Simulation summary

compound & space group & theory & result \\
\hline
LiClF2 & C2 & r2SCAN+rVV10 & heat of formation -1.78 eV per atom \\
Nb2PdAl3 & P6_3/mmc & r2SCAN+rVV10 & solar absorption efficiency of a flat surface 42 %; LSPR quality factor −ε′/ε″ (λ = 633 nm) 0.00; reflectivity R(λ = 633 nm) 54 %; visible light transmittance of a film 10 nm thick 21 %; difference in %R between polarizations (λ = 633 nm) 4 points; avg. imaginary dielectric constant from band-to-band transitions (800–2500 nm) 44.6 \\